First-principles data

Formula; Symmetry; Method; Average DOS within approximately ±0.2 eV of the Fermi level [states/eV per atom]
Ta4Pt; Fmmm; HISS; 0.676